DFT results

r2SCAN+rVV10 predicts that α-quartz SiO2(0001) (9.7 geminal silanols per nm²) with adsorbed GeH4 (adsorbed without dissociation, 0.70/nm²) (remark: this method missed its lab check) has an adsorption energy, negative when adsorption is favourable of -0.21 eV.